First-principles data

ordered Cs0.2K0.4Na0.4H (C2/m, no. 12) was studied in WC (remark: doubtful: it includes the strain energy of another functional's geometry), where its ΔH_mix relative to CsK4H5 (C2/m) and CsNa4H5 (C2/m) equals 22.49 meV/atom.

Within PBEsol, ordered Cs0.2K0.6Na0.2H (Cm, no. 8) (remark: doubtful: the cell and its end members may not have kept one structure) is found to have a ΔH_mix relative to CsK4H5 (C2/m) and CsNa4H5 (C2/m) of 15.11 meV/atom.